Relaxed structures from a DFT study of Al at the coincidence interface of Cu(111) with two sheets of 2H-MoS2

They can include metastable forms and reference structures, such as a clean host or a free molecule. Learned potentials proposed many of the starting structures, and made any amorphous part.

A periodic cell (AlCu113Mo24S48), relaxed in r2SCAN+rVV10 with the first 31 atoms held:
186
Lattice="-10.0695 4.3602 0 1.2587 -10.9005 0 0 0 24.2559" pbc="T T T"
Cu -2.632 -4.004 0.628
Cu -3.869 -6.248 0.667
Cu -1.297 -6.196 0.668
Cu -5.198 -4.065 0.668
Cu -0.071 -3.953 0.667
Cu -3.957 -1.812 0.667
Cu -1.402 -1.752 0.668
Cu 1.121 -10.512 0.813
Cu -2.593 -8.385 0.753
Cu -0.075 -8.361 0.813
Cu -6.429 -6.229 0.761
Cu -7.684 -4.04 0.813
Cu -8.876 -1.82 0.761
Cu -6.446 -1.847 0.753
Cu -7.65 0.378 0.776
Cu -5.177 0.36 0.776
Cu -2.661 0.397 0.761
Cu -6.398 2.511 0.776
Cu -8.927 2.58 0.753
S -2.632 -4.004 22.599
S -2.005 -9.454 22.706
S -7.037 -7.277 22.706
S -3.888 -6.867 22.655
S -0.783 -6.52 22.654
S -8.926 -4.731 22.714
S -5.735 -4.347 22.654
S -7.665 -1.823 22.706
S -4.483 -1.485 22.655
S -1.378 -1.145 22.654
S -9.595 0.699 22.655
S -6.408 1.083 22.722
Cu -2.607 -6.901 2.736
Cu -3.883 -4.744 2.693
Cu -1.37 -4.722 2.694
Cu -5.151 -2.584 2.735
Cu -2.646 -2.556 2.695
Cu -0.139 -2.536 2.734
Cu -1.363 -9.086 2.812
Cu -7.679 -6.907 2.811
Cu -5.134 -6.911 2.765
Cu -0.102 -6.898 2.788
Cu -6.401 -4.754 2.787
Cu -7.667 -2.568 2.809
Cu -8.936 -0.362 2.765
Cu -6.413 -0.389 2.785
Cu -3.897 -0.388 2.766
Cu -1.395 -0.37 2.787
Cu -7.678 1.818 2.785
Cu -5.135 1.81 2.784
Cu -8.927 -4.734 2.854
Cu -3.879 -7.636 4.806
Cu -1.375 -7.63 4.83
Cu -5.132 -5.462 4.818
Cu -2.631 -5.452 4.793
Cu -0.131 -5.45 4.816
Cu -6.401 -3.295 4.824
Cu -3.884 -3.298 4.793
Cu -1.386 -3.287 4.788
Cu -7.678 -1.106 4.818
Cu -5.148 -1.127 4.807
Cu -2.64 -1.125 4.817
Cu -0.13 -1.111 4.827
Cu -8.945 1.081 4.806
Cu -6.409 1.072 4.806
Cu -3.889 1.066 4.821
Cu -7.663 3.261 4.82
Cu -0.123 -9.832 4.857
Cu -7.66 -5.467 4.856
Cu -8.932 -3.277 4.856
Cu -7.679 0.343 6.839
Cu -5.151 0.331 6.842
Cu -6.407 2.523 6.842
Cu 1.133 -10.564 6.888
Cu -2.63 -8.373 6.864
Cu -0.123 -8.367 6.89
Cu -6.403 -6.202 6.883
Cu -3.88 -6.199 6.885
Cu -1.38 -6.182 6.897
Cu -7.667 -4.019 6.887
Cu -5.146 -4.017 6.892
Cu -2.628 -4.011 6.904
Cu -0.131 -4.007 6.885
Cu -3.893 -1.851 6.887
Cu -8.938 -1.823 6.882
Cu -6.409 -1.847 6.86
Cu -1.386 -1.847 6.893
Cu -2.644 0.331 6.883
Cu -8.94 2.523 6.86
Cu -1.383 -9.114 8.909
Cu -5.135 -6.959 8.928
Cu -7.676 -6.943 8.908
Cu -0.115 -6.909 8.944
Cu -8.935 -4.751 8.91
Cu -6.41 -4.769 8.946
Cu -7.669 -2.566 8.905
Cu -8.932 -0.367 8.917
Cu -6.418 -0.391 8.861
Cu -3.919 -0.404 8.924
Cu -1.398 -0.4 8.939
Cu -7.68 1.787 8.86
Cu -5.151 1.784 8.865
Cu -2.613 -6.945 8.971
Al -3.885 -4.762 9.012
Cu -1.36 -4.735 9.007
Cu -5.171 -2.572 8.968
Cu -2.648 -2.561 9.007
Cu -0.128 -2.56 8.958
Cu -6.418 1.059 10.842
Cu -0.128 -9.829 10.918
Cu -7.69 -5.508 10.922
Cu -8.909 -3.306 10.919
Cu -7.67 -1.099 10.893
Cu -3.917 1.054 10.9
Cu -7.664 3.214 10.901
Cu -3.864 -7.732 10.982
Cu -1.319 -7.689 10.989
Cu -0.051 -5.453 11.024
Cu -6.467 -3.334 10.99
Cu -5.232 -1.108 10.975
Cu -2.701 -1.074 11.024
Cu -0.131 -1.071 10.977
Cu -8.896 1.113 10.963
Cu -5.168 -5.563 11.051
Cu -2.596 -5.517 11.084
Cu -3.952 -3.31 11.085
Cu -1.368 -3.248 11.065
S -3.676 -8.692 13.261
S -0.554 -8.344 13.256
S -8.712 -6.567 13.252
S -5.54 -6.139 13.302
S -7.427 -3.624 13.257
S -1.181 -2.94 13.341
S -9.386 -1.094 13.292
S -6.166 -0.748 13.261
S -3.028 -0.407 13.292
S -8.106 1.801 13.257
S -2.431 -5.786 13.352
S -4.271 -3.278 13.353
Mo -1.997 -9.455 14.849
Mo -7.032 -7.266 14.848
Mo -8.922 -4.726 14.839
Mo -7.667 -1.819 14.848
Mo -6.403 1.087 14.832
Mo -3.887 -6.901 14.89
Mo -0.748 -6.549 14.891
Mo -5.775 -4.35 14.893
Mo -2.625 -3.999 14.943
Mo -4.508 -1.458 14.89
Mo -1.359 -1.098 14.887
Mo -9.555 0.719 14.883
S -3.679 -8.744 16.409
S -0.525 -8.384 16.412
S -8.695 -6.527 16.41
S -5.58 -6.182 16.433
S -7.477 -3.628 16.413
S -9.331 -1.101 16.431
S -6.209 -0.717 16.408
S -3.039 -0.353 16.432
S -8.065 1.82 16.406
S -2.418 -5.839 16.473
S -4.323 -3.259 16.474
S -1.135 -2.898 16.469
S -3.911 -6.93 19.521
S -0.73 -6.566 19.523
S -5.801 -4.372 19.523
S -2.632 -4.005 19.474
S -4.525 -1.434 19.52
S -1.365 -1.077 19.523
S -9.529 0.709 19.52
S -2.006 -9.441 19.551
S -7.048 -7.286 19.551
S -8.925 -4.732 19.564
S -7.652 -1.829 19.551
S -6.408 1.082 19.557
Mo -2.429 -5.817 21.043
Mo -4.303 -3.274 21.043
Mo -1.163 -2.923 21.043
Mo -3.687 -8.725 21.109
Mo -0.539 -8.363 21.114
Mo -8.716 -6.554 21.114
Mo -5.573 -6.183 21.087
Mo -7.453 -3.638 21.114
Mo -9.344 -1.103 21.087
Mo -6.192 -0.732 21.108
Mo -3.047 -0.369 21.087
Mo -8.088 1.801 21.109

A periodic cell (AlCu113Mo24S48), relaxed in r2SCAN+rVV10 with the first 31 atoms held:
186
Lattice="-10.0695 4.3602 0 1.2587 -10.9005 0 0 0 24.2559" pbc="T T T"
Cu -2.632 -4.004 0.628
Cu -3.869 -6.248 0.667
Cu -1.297 -6.196 0.668
Cu -5.198 -4.065 0.668
Cu -0.071 -3.953 0.667
Cu -3.957 -1.812 0.667
Cu -1.402 -1.752 0.668
Cu 1.121 -10.512 0.813
Cu -2.593 -8.385 0.753
Cu -0.075 -8.361 0.813
Cu -6.429 -6.229 0.761
Cu -7.684 -4.04 0.813
Cu -8.876 -1.82 0.761
Cu -6.446 -1.847 0.753
Cu -7.65 0.378 0.776
Cu -5.177 0.36 0.776
Cu -2.661 0.397 0.761
Cu -6.398 2.511 0.776
Cu -8.927 2.58 0.753
S -2.632 -4.004 22.599
S -2.005 -9.454 22.706
S -7.037 -7.277 22.706
S -3.888 -6.867 22.655
S -0.783 -6.52 22.654
S -8.926 -4.731 22.714
S -5.735 -4.347 22.654
S -7.665 -1.823 22.706
S -4.483 -1.485 22.655
S -1.378 -1.145 22.654
S -9.595 0.699 22.655
S -6.408 1.083 22.722
Cu -2.606 -6.903 2.735
Cu -3.882 -4.748 2.695
Cu -1.369 -4.725 2.695
Cu -5.151 -2.586 2.735
Cu -2.645 -2.558 2.695
Cu -0.139 -2.54 2.736
Cu -1.361 -9.088 2.811
Cu -7.679 -6.91 2.811
Cu -5.134 -6.914 2.767
Cu -0.101 -6.9 2.787
Cu -6.401 -4.756 2.786
Cu -7.665 -2.569 2.811
Cu -8.934 -0.363 2.764
Cu -6.411 -0.39 2.785
Cu -3.896 -0.391 2.763
Cu -1.394 -0.372 2.786
Cu -7.677 1.816 2.786
Cu -5.133 1.81 2.785
Cu -8.925 -4.736 2.855
Cu -3.877 -7.636 4.812
Cu -1.372 -7.634 4.829
Cu -5.134 -5.467 4.817
Cu -2.628 -5.46 4.796
Cu -0.125 -5.455 4.813
Cu -6.397 -3.301 4.826
Cu -3.883 -3.305 4.792
Cu -1.386 -3.296 4.792
Cu -7.672 -1.108 4.818
Cu -5.144 -1.13 4.805
Cu -2.638 -1.131 4.816
Cu -0.129 -1.117 4.828
Cu -8.942 1.076 4.807
Cu -6.406 1.072 4.806
Cu -3.886 1.061 4.817
Cu -7.664 3.257 4.823
Cu -0.121 -9.837 4.856
Cu -7.66 -5.472 4.856
Cu -8.929 -3.28 4.856
Cu -7.672 0.339 6.84
Cu -5.147 0.325 6.839
Cu -6.409 2.522 6.847
Cu 1.135 -10.572 6.889
Cu -2.628 -8.383 6.862
Cu -0.115 -8.376 6.889
Cu -6.401 -6.204 6.886
Cu -3.887 -6.19 6.891
Cu -1.371 -6.181 6.894
Cu -7.66 -4.026 6.888
Cu -5.138 -4.028 6.896
Cu -2.634 -4.021 6.911
Cu -0.128 -4.014 6.885
Cu -6.401 -1.856 6.857
Cu -3.893 -1.868 6.883
Cu -1.388 -1.859 6.892
Cu -8.927 -1.829 6.88
Cu -2.641 0.319 6.879
Cu -8.94 2.516 6.863
Cu -1.37 -9.129 8.912
Cu -5.138 -6.956 8.94
Cu -7.669 -6.949 8.91
Cu -0.097 -6.913 8.948
Cu -8.919 -4.763 8.911
Cu -6.391 -4.773 8.945
Cu -7.657 -2.578 8.902
Cu -8.93 -0.372 8.916
Cu -6.417 -0.409 8.857
Cu -3.916 -0.424 8.913
Cu -1.396 -0.418 8.934
Cu -7.674 1.78 8.866
Cu -5.152 1.766 8.872
Al -2.617 -6.937 8.984
Cu -3.891 -4.758 9.015
Cu -1.366 -4.73 9.01
Cu -5.16 -2.59 8.96
Cu -2.651 -2.581 9.002
Cu -0.125 -2.566 8.956
Cu -6.415 1.036 10.846
Cu -0.108 -9.847 10.912
Cu -7.673 -5.517 10.924
Cu -8.896 -3.315 10.921
Cu -7.668 -1.11 10.89
Cu -3.903 1.028 10.895
Cu -7.654 3.199 10.912
Cu -3.857 -7.755 11.02
Cu -1.304 -7.705 11.019
Cu -5.16 -5.563 11.038
Cu -0.049 -5.453 11.029
Cu -6.456 -3.341 10.983
Cu -5.225 -1.124 10.962
Cu -2.69 -1.087 11.015
Cu -0.119 -1.081 10.971
Cu -8.896 1.104 10.961
Cu -2.595 -5.515 11.089
Cu -3.946 -3.313 11.065
Cu -1.371 -3.248 11.061
S -8.729 -6.518 13.247
S -3.7 -8.636 13.274
S -0.579 -8.292 13.264
S -5.556 -6.096 13.303
S -7.447 -3.581 13.255
S -4.289 -3.239 13.342
S -1.198 -2.898 13.337
S -9.404 -1.05 13.294
S -6.188 -0.7 13.256
S -3.048 -0.358 13.281
S -8.121 1.85 13.257
S -2.452 -5.741 13.36
Mo -2.018 -9.409 14.85
Mo -8.941 -4.68 14.838
Mo -7.685 -1.774 14.847
Mo -6.424 1.133 14.834
Mo -7.05 -7.219 14.851
Mo -3.909 -6.85 14.9
Mo -0.767 -6.499 14.896
Mo -5.794 -4.307 14.892
Mo -2.646 -3.953 14.943
Mo -4.526 -1.413 14.88
Mo -1.378 -1.052 14.88
Mo -9.572 0.765 14.882
S -3.699 -8.699 16.414
S -0.544 -8.339 16.412
S -8.717 -6.482 16.407
S -5.603 -6.134 16.439
S -7.496 -3.583 16.412
S -9.346 -1.054 16.432
S -6.224 -0.675 16.405
S -3.058 -0.312 16.425
S -8.085 1.866 16.408
S -2.436 -5.789 16.48
S -4.343 -3.211 16.47
S -1.154 -2.849 16.465
S -3.912 -6.928 19.521
S -0.73 -6.565 19.523
S -5.801 -4.37 19.523
S -2.633 -4.003 19.474
S -4.526 -1.433 19.521
S -1.366 -1.076 19.523
S -9.53 0.711 19.52
S -2.007 -9.44 19.551
S -7.048 -7.284 19.551
S -8.926 -4.731 19.565
S -7.653 -1.828 19.551
S -6.409 1.083 19.558
Mo -2.429 -5.816 21.043
Mo -4.303 -3.273 21.043
Mo -1.164 -2.922 21.043
Mo -3.687 -8.723 21.108
Mo -0.539 -8.362 21.114
Mo -8.715 -6.553 21.114
Mo -5.574 -6.182 21.087
Mo -7.452 -3.638 21.114
Mo -9.345 -1.102 21.087
Mo -6.192 -0.731 21.108
Mo -3.048 -0.368 21.087
Mo -8.088 1.802 21.109

A periodic cell (AlCu113Mo24S48), relaxed in r2SCAN+rVV10 with the first 31 atoms held:
186
Lattice="-10.0695 4.3602 0 1.2587 -10.9005 0 0 0 24.2559" pbc="T T T"
Cu -2.632 -4.004 0.628
Cu -3.869 -6.248 0.667
Cu -1.297 -6.196 0.668
Cu -5.198 -4.065 0.668
Cu -0.071 -3.953 0.667
Cu -3.957 -1.812 0.667
Cu -1.402 -1.752 0.668
Cu 1.121 -10.512 0.813
Cu -2.593 -8.385 0.753
Cu -0.075 -8.361 0.813
Cu -6.429 -6.229 0.761
Cu -7.684 -4.04 0.813
Cu -8.876 -1.82 0.761
Cu -6.446 -1.847 0.753
Cu -7.65 0.378 0.776
Cu -5.177 0.36 0.776
Cu -2.661 0.397 0.761
Cu -6.398 2.511 0.776
Cu -8.927 2.58 0.753
S -2.632 -4.004 22.599
S -2.005 -9.454 22.706
S -7.037 -7.277 22.706
S -3.888 -6.867 22.655
S -0.783 -6.52 22.654
S -8.926 -4.731 22.714
S -5.735 -4.347 22.654
S -7.665 -1.823 22.706
S -4.483 -1.485 22.655
S -1.378 -1.145 22.654
S -9.595 0.699 22.655
S -6.408 1.083 22.722
Cu -2.603 -6.901 2.737
Cu -3.881 -4.744 2.694
Cu -1.366 -4.722 2.695
Cu -5.148 -2.581 2.735
Cu -2.642 -2.555 2.695
Cu -0.137 -2.538 2.737
Cu -1.357 -9.084 2.81
Cu -7.676 -6.907 2.811
Cu -5.133 -6.911 2.767
Cu -0.098 -6.897 2.786
Cu -6.398 -4.752 2.787
Cu -7.663 -2.566 2.811
Cu -8.932 -0.362 2.766
Cu -6.408 -0.387 2.784
Cu -3.893 -0.386 2.764
Cu -1.391 -0.37 2.785
Cu -7.675 1.819 2.786
Cu -5.131 1.812 2.786
Cu -8.922 -4.732 2.853
Cu -3.873 -7.629 4.81
Cu -1.366 -7.627 4.829
Cu -5.129 -5.461 4.817
Cu -2.626 -5.451 4.793
Cu -0.123 -5.452 4.819
Cu -6.392 -3.292 4.827
Cu -3.878 -3.296 4.79
Cu -1.382 -3.29 4.793
Cu -7.666 -1.102 4.817
Cu -5.138 -1.12 4.805
Cu -2.631 -1.124 4.815
Cu -0.123 -1.114 4.829
Cu -8.938 1.078 4.809
Cu -6.402 1.078 4.806
Cu -3.879 1.072 4.818
Cu -7.659 3.261 4.824
Cu -0.113 -9.834 4.852
Cu -7.654 -5.466 4.857
Cu -8.923 -3.274 4.856
Cu -5.136 0.341 6.839
Cu -7.664 0.351 6.843
Cu -6.398 2.533 6.847
Cu 1.145 -10.568 6.887
Cu -2.625 -8.363 6.864
Cu -0.11 -8.375 6.884
Cu -6.39 -6.198 6.884
Cu -3.876 -6.183 6.891
Cu -1.381 -6.173 6.898
Cu -7.648 -4.019 6.888
Cu -5.127 -4.019 6.893
Cu -2.63 -4.013 6.91
Cu -0.125 -4.003 6.891
Cu -3.882 -1.853 6.88
Cu -1.381 -1.852 6.894
Cu -8.916 -1.816 6.881
Cu -6.39 -1.842 6.857
Cu -2.632 0.331 6.877
Cu -8.933 2.521 6.866
Cu -1.377 -9.116 8.911
Cu -7.657 -6.94 8.909
Cu -5.116 -6.938 8.927
Cu -8.907 -4.757 8.916
Cu -6.374 -4.764 8.938
Cu -7.636 -2.558 8.911
Cu -6.398 -0.388 8.857
Cu -3.906 -0.409 8.91
Cu -1.389 -0.403 8.935
Cu -8.916 -0.342 8.932
Cu -7.657 1.802 8.869
Cu -5.139 1.79 8.867
Cu -2.622 -6.931 8.979
Al -0.103 -6.903 8.961
Cu -3.872 -4.757 9.005
Cu -1.371 -4.719 9.015
Cu -5.14 -2.583 8.951
Cu -2.641 -2.568 9
Cu -0.117 -2.55 8.968
Cu -6.398 1.059 10.846
Cu -0.107 -9.831 10.915
Cu -7.653 -5.497 10.916
Cu -7.642 -1.087 10.904
Cu -3.902 1.041 10.894
Cu -7.636 3.23 10.904
Cu -3.85 -7.735 10.985
Cu -1.308 -7.698 11.024
Cu -5.141 -5.551 11.023
Cu -8.869 -3.303 10.958
Cu -6.427 -3.331 10.97
Cu -5.208 -1.116 10.953
Cu -2.684 -1.079 11.014
Cu -0.11 -1.055 10.982
Cu -8.877 1.135 10.981
Cu -2.586 -5.514 11.072
Cu -0.033 -5.439 11.055
Cu -3.929 -3.313 11.057
Cu -1.359 -3.239 11.065
S -7.498 -3.621 13.245
S -10.028 4.332 13.25
S -3.731 -8.684 13.263
S -0.616 -8.334 13.269
S -5.593 -6.142 13.287
S -2.483 -5.782 13.35
S 0.623 -5.448 13.308
S -4.322 -3.277 13.332
S -1.231 -2.938 13.343
S -6.231 -0.741 13.25
S -3.081 -0.399 13.284
S -8.166 1.799 13.261
Mo -7.085 -7.263 14.846
Mo -8.98 -4.726 14.838
Mo -7.724 -1.815 14.846
Mo -6.459 1.091 14.83
Mo -2.054 -9.451 14.851
Mo -3.944 -6.894 14.889
Mo -0.807 -6.543 14.901
Mo -5.831 -4.349 14.878
Mo -2.683 -3.995 14.938
Mo -4.565 -1.455 14.874
Mo -1.416 -1.096 14.884
Mo -9.611 0.724 14.892
S -0.581 -8.383 16.416
S -8.75 -6.526 16.408
S -5.636 -6.172 16.428
S -7.529 -3.628 16.404
S -9.383 -1.099 16.438
S -6.26 -0.716 16.401
S -3.1 -0.355 16.425
S -8.117 1.827 16.408
S -4.995 2.163 16.409
S -2.479 -5.831 16.476
S -4.384 -3.255 16.461
S -1.197 -2.893 16.47
S -3.913 -6.93 19.521
S -0.732 -6.566 19.523
S -5.802 -4.372 19.523
S -2.634 -4.005 19.474
S -4.527 -1.435 19.52
S -1.367 -1.077 19.523
S -9.53 0.71 19.52
S -2.008 -9.441 19.55
S -7.049 -7.285 19.551
S -8.927 -4.732 19.564
S -7.654 -1.829 19.551
S -6.41 1.082 19.557
Mo -2.431 -5.817 21.043
Mo -4.303 -3.274 21.043
Mo -1.165 -2.923 21.043
Mo -3.688 -8.724 21.108
Mo -0.54 -8.363 21.114
Mo -8.716 -6.554 21.114
Mo -5.574 -6.183 21.087
Mo -7.453 -3.639 21.114
Mo -9.345 -1.103 21.086
Mo -6.192 -0.732 21.108
Mo -3.049 -0.369 21.087
Mo -8.088 1.801 21.108

A periodic cell (AlCu113Mo24S48), relaxed in r2SCAN+rVV10 with the first 31 atoms held:
186
Lattice="-10.0695 4.3602 0 1.2587 -10.9005 0 0 0 24.2559" pbc="T T T"
Cu -2.632 -4.004 0.628
Cu -3.869 -6.248 0.667
Cu -1.297 -6.196 0.668
Cu -5.198 -4.065 0.668
Cu -0.071 -3.953 0.667
Cu -3.957 -1.812 0.667
Cu -1.402 -1.752 0.668
Cu 1.121 -10.512 0.813
Cu -2.593 -8.385 0.753
Cu -0.075 -8.361 0.813
Cu -6.429 -6.229 0.761
Cu -7.684 -4.04 0.813
Cu -8.876 -1.82 0.761
Cu -6.446 -1.847 0.753
Cu -7.65 0.378 0.776
Cu -5.177 0.36 0.776
Cu -2.661 0.397 0.761
Cu -6.398 2.511 0.776
Cu -8.927 2.58 0.753
S -2.632 -4.004 22.599
S -2.005 -9.454 22.706
S -7.037 -7.277 22.706
S -3.888 -6.867 22.655
S -0.783 -6.52 22.654
S -8.926 -4.731 22.714
S -5.735 -4.347 22.654
S -7.665 -1.823 22.706
S -4.483 -1.485 22.655
S -1.378 -1.145 22.654
S -9.595 0.699 22.655
S -6.408 1.083 22.722
Cu -2.611 -6.898 2.736
Cu -3.887 -4.741 2.694
Cu -1.372 -4.718 2.696
Cu -5.154 -2.578 2.738
Cu -2.65 -2.551 2.696
Cu -0.144 -2.534 2.735
Cu -1.367 -9.082 2.811
Cu -7.684 -6.903 2.809
Cu -5.139 -6.908 2.765
Cu -0.105 -6.894 2.787
Cu -6.405 -4.749 2.788
Cu -7.669 -2.563 2.812
Cu -8.939 -0.358 2.765
Cu -6.415 -0.386 2.786
Cu -3.901 -0.383 2.765
Cu -1.401 -0.365 2.786
Cu -7.684 1.822 2.783
Cu -5.138 1.814 2.785
Cu -8.93 -4.728 2.853
Cu -3.888 -7.626 4.808
Cu -1.38 -7.623 4.827
Cu -5.141 -5.456 4.816
Cu -2.637 -5.447 4.792
Cu -0.135 -5.444 4.817
Cu -6.403 -3.287 4.83
Cu -3.891 -3.292 4.793
Cu -1.398 -3.281 4.794
Cu -7.681 -1.097 4.821
Cu -5.152 -1.116 4.811
Cu -2.65 -1.116 4.82
Cu -0.142 -1.103 4.825
Cu -8.955 1.088 4.805
Cu -6.42 1.083 4.803
Cu -3.898 1.076 4.822
Cu -7.677 3.269 4.817
Cu -0.129 -9.823 4.852
Cu -7.669 -5.458 4.855
Cu -8.936 -3.269 4.856
Cu -7.695 0.358 6.84
Cu -5.17 0.351 6.843
Cu -6.425 2.544 6.837
Cu 1.122 -10.551 6.885
Cu -0.129 -8.354 6.888
Cu -2.641 -8.349 6.863
Cu -6.413 -6.187 6.879
Cu -3.894 -6.177 6.886
Cu -1.392 -6.167 6.893
Cu -7.67 -4.008 6.889
Cu -5.149 -4.016 6.899
Cu -2.648 -4.011 6.912
Cu -0.148 -3.996 6.885
Cu -3.907 -1.856 6.891
Cu -8.944 -1.813 6.883
Cu -6.419 -1.84 6.867
Cu -1.401 -1.841 6.897
Cu -2.65 0.349 6.882
Cu -8.959 2.536 6.857
Cu -1.402 -9.081 8.916
Cu -7.685 -6.924 8.902
Cu -5.147 -6.917 8.914
Cu -0.133 -6.887 8.934
Cu -6.413 -4.754 8.944
Cu -8.947 -4.738 8.909
Cu -7.687 -2.558 8.911
Cu -6.452 -0.383 8.871
Al -3.935 -0.395 8.946
Cu -8.958 -0.344 8.916
Cu -7.695 1.813 8.855
Cu -5.178 1.819 8.866
Cu -2.639 -6.905 8.956
Cu -3.901 -4.747 9.007
Cu -1.39 -4.72 9.001
Cu -5.187 -2.583 8.982
Cu -2.661 -2.571 9.017
Cu -0.142 -2.543 8.963
Cu -1.403 -0.385 8.95
Cu -6.445 1.083 10.844
Cu -0.151 -9.799 10.928
Cu -7.701 -5.483 10.918
Cu -8.945 -3.288 10.912
Cu -7.707 -1.09 10.896
Cu -3.953 1.092 10.943
Cu -7.667 3.247 10.888
Cu -3.886 -7.688 10.957
Cu -1.352 -7.653 10.97
Cu -5.175 -5.531 11.023
Cu -0.076 -5.431 11.015
Cu -6.491 -3.324 10.996
Cu -5.265 -1.096 11.016
Cu -0.13 -1.044 10.987
Cu -8.905 1.137 10.965
Cu -2.609 -5.488 11.059
Cu -3.958 -3.3 11.074
Cu -1.371 -3.23 11.066
Cu -2.706 -1.056 11.057
S -0.497 -8.39 13.247
S -3.621 -8.744 13.251
S -5.495 -6.178 13.291
S -2.387 -5.82 13.334
S -7.371 -3.661 13.261
S -1.137 -2.973 13.343
S -9.332 -1.13 13.282
S -6.107 -0.79 13.271
S -2.976 -0.452 13.311
S -8.059 1.761 13.254
S -9.925 4.292 13.258
S -4.225 -3.313 13.352
Mo -1.942 -9.494 14.85
Mo -6.981 -7.306 14.845
Mo -8.869 -4.763 14.839
Mo -6.354 1.047 14.829
Mo -3.838 -6.94 14.877
Mo -0.7 -6.587 14.879
Mo -5.724 -4.392 14.893
Mo -2.58 -4.04 14.939
Mo -7.617 -1.858 14.85
Mo -4.457 -1.5 14.9
Mo -1.309 -1.138 14.896
Mo -9.507 0.679 14.879
S -3.63 -8.778 16.402
S -0.474 -8.416 16.408
S -8.641 -6.564 16.412
S -5.526 -6.225 16.428
S -7.426 -3.666 16.415
S -9.288 -1.142 16.425
S -6.162 -0.754 16.412
S -2.989 -0.389 16.44
S -8.018 1.78 16.402
S -2.37 -5.882 16.463
S -4.274 -3.305 16.478
S -1.087 -2.943 16.47
S -3.91 -6.931 19.521
S -0.729 -6.567 19.523
S -5.8 -4.373 19.523
S -2.63 -4.006 19.474
S -4.524 -1.436 19.521
S -1.363 -1.078 19.523
S -9.527 0.708 19.521
S -2.005 -9.442 19.551
S -7.046 -7.287 19.551
S -8.924 -4.733 19.564
S -7.651 -1.83 19.551
S -6.407 1.081 19.557
Mo -2.428 -5.818 21.043
Mo -4.302 -3.275 21.043
Mo -1.162 -2.924 21.043
Mo -3.686 -8.725 21.108
Mo -0.538 -8.363 21.114
Mo -8.714 -6.554 21.114
Mo -5.572 -6.183 21.087
Mo -7.452 -3.64 21.114
Mo -9.344 -1.104 21.087
Mo -6.191 -0.732 21.108
Mo -3.046 -0.37 21.086
Mo -8.087 1.801 21.109
